Simulation summary

[HSE06] tetragonal FeLuNO in P4/mmm (remark: doubtful: the run may have ended in a false, metastable or unconverged electronic or spin state): calculated band gap = 0.00 eV
[r²SCAN] MgCdHg2S4 in P-4m2: energy of mixing from MgCd3S4 and MgHg3S4 in the P-4m2 structure = 1.830 meV/atom
[HSE06] Mg2Rh5CoB2 in P4/mbm, neutral B-on-Rh antisite (14-fold site), 40-atom cell, from the pure elements (remark: doubtful: it includes the strain energy of another functional's geometry): defect formation energy = 3.04 eV
[HSE06] Ti3Ta2Ru4Co in P4mm, (110) surface, 4.3 Å film (remark: doubtful: it includes the strain energy of another functional's geometry): surface energy = 2.37 J/m²
[MS-B86bl] orthorhombic InRu3Sc2 in Cmmm, (100) surface plane, d_slab = 8.8 Å (remark: doubtful: it includes the strain energy of another functional's geometry): surface energy = 1.95 J/m²
[GGA-PBEsol] rhombohedral CY3 in R-3m, (11-20) surface plane, d_slab = 3.5 Å: surface energy = 1.14 J/m²
[HSE06] ScTi3 in Pmmn, neutral Sc-on-Ti antisite (site 1 of 2), 32-atom cell: density of states within about 0.4 eV of the Fermi level = 0.725 states/eV per atom
[GGA-PBEsol] orthorhombic AgAu2In2 in Pmmn, neutral In_i, 30-atom supercell: density of states within about 0.4 eV of the Fermi level = 0.318 states/eV per atom